DFT results

Crystal; Space group; Method; Result
Ti3Ir2CoAl3; No. 189; mBEEF; ΔE_f -0.84 eV/atom
BaSr5SO3Te2; No. 8; GAM; V/N 27.7 A^3/atom